Computed values

CaCsSCl (R3m, rhombohedral)
functional: r2SCAN+rVV10
remark: doubtful
conduction-band effective mass: 0.61 m₀

Cs₃AsS₃ (R3m, rhombohedral)
functional: r2SCAN+D4
conduction-band effective mass: 0.61 m₀

LaInCN₂O₂ (P3m1, trigonal)
functional: LDA
conduction-band effective mass: 0.77 m₀

Ba2SiGeSe6 (C2)
functional: LDA
conduction-band effective mass: 0.33 m₀

SrSn2Te3 (P-3m1)
functional: r²SCAN
conduction-band effective mass: 0.19 m₀

CaLa₂ZrO₆ (R-3, rhombohedral)
functional: GGA-PBEsol
remark: doubtful
conduction-band effective mass: 2.82 m₀

SiGe₃N₄O₂ (P1, triclinic)
functional: GGA-PBEsol
conduction-band effective mass: 0.37 m₀

ordered In₀.₂Ga₀.₈P (Imm2, orthorhombic)
functional: LDA
conduction-band effective mass: 0.08 m₀